optB86b-vdW gives Zr2RuIn (P4/mmm, tetragonal) a volume of 19.7 Å³/atom.

PBEsol predicts that Rh2CuAl3 (P4/mmm, tetragonal) has a resistivity times mean free path, ρλ (in the basal plane) of 18.83 10⁻¹⁶ Ω m², a resistivity times mean free path, ρλ (along c) of 12.75 10⁻¹⁶ Ω m², a Poisson's ratio (Hill average) of 0.276, a longitudinal speed of sound in a polycrystal of 6.443 km/s, a transverse speed of sound in a polycrystal of 3.586 km/s and an elastic Debye temperature of 504.8 K.